{"compound": "La2O9W2", "space_group": "P-1, #2", "method": "BLYP", "remark": "doubtful: it includes the strain energy of another functional's geometry", "E_f [eV/atom]": -3.07, "observed": "formation enthalpy = -3707 kJ/mol"}